Simulation summary

| Compound | Space group | Method | Remark | N(E) within ~0.4 eV of E_F [states/eV per atom] |
|---|---|---|---|---|
| Co₂TaZr₂Si₃ | Cmc2₁, no. 36 | DFT (PBEsol) | - | 0.647 |
| KLaIrO4 | I4mm | MS2 | doubtful | 0.443 |